Calculated properties

According to PBEsol, a (110) slab of Ca5Ga intermetallic (space group #123) (t_film = 5.3 Å) has a vacuum work function of 2.84 eV.